Simulation summary

Ti3SiC2 (No. 194) by r2SCAN => mean ε2 of the transitions between bands from 800 to 2500 nm 22.7, mean absorption of a small sphere in water from 700 to 1350 nm 4.5 μm² per μm³, mean absorption of a small sphere in water from 400 to 700 nm 13.0 μm² per μm³